Calculations on the lutetium tantalum carbide Lu4TaC4 (C2/m, #12) with r²SCAN (remark: the magnetic order is undecided) yield a highest magnetic moment on any atom of 0.04 μ_B, a Js of 0.07 T and an absolute spin polarisation at the Fermi level of 53 %.